With HSE06, we obtain for rhombohedral PaHTeS (R3m) a theoretical E_gap of 1.65 eV. With HSE06, we obtain for orthorhombic Ba2CaSb2 (Ibam) a theoretical E_gap of 1.16 eV. With GW (G0W0 from HSE06), we obtain for orthorhombic Hg3Te2S (Cmc21) a theoretical E_gap of 0.13 eV. Calculations on KSiBO4 (P31c) with HSE06 yield a theoretical E_gap of 7.31 eV.